Simulation summary

| formula | space group | system | functional | ε_s |
|---|---|---|---|---|
| BaSrICl3 | R3m | - | r2SCAN | 6.8 |
| Rb2K2BeAsP | R3m | -3% uniaxial strain along [11-20] | r²SCAN+D4 | 7.6 |